Computed values

When Sc₂NiAl₄Si₂ (#139) is calculated with vdW-DF3-opt2, the density of electronic states g(E) within roughly 0.2 eV on either side of the Fermi level is 0.361 states/eV per atom.
When La3Rh4Ga2 (C2/m) is calculated with r²SCAN, the density of electronic states g(E) within roughly 0.2 eV on either side of the Fermi level is 0.585 states/eV per atom.
We ran LDA on a (112̄0) slab of FePd₃ (#166) (6.8-Å-thick slab) and found that its density of electronic states g(E) within roughly 0.2 eV on either side of the Fermi level is 1.012 states/eV per atom, its spin polarization near the Fermi level is -29.40 % and its maximum atom-resolved spin moment is 3.268 μ_B.
When NiPtBi₂ (#164) is calculated with r2SCAN+rVV10, the density of electronic states g(E) within roughly 0.2 eV on either side of the Fermi level is 0.526 states/eV per atom and the mean Fermi speed is 7.630 10⁵ m/s.